{"formula": "ZnTe", "sg": "#216", "case": "Na interstitial at the perfect screw dislocation, b = 1/2⟨110⟩, ξ ∥ ⟨110⟩, lowest-energy core among those found, 17.3 Å of line per defect", "xc": "DFT-r2SCAN", "nearest-neighbor distance of Na at the dislocation core, charge state +1 [Å]": 2.93, "q_Löwdin(Na) at the dislocation core, defect charge q = +1 [e]": 0.58, "distance of the lowest-energy site from the dislocation core centre, charge state +1 [Å]": 4.9, "percentage excess in Voronoi volume, in the pristine core, at its preferred site in charge state +1 [%]": -0.1}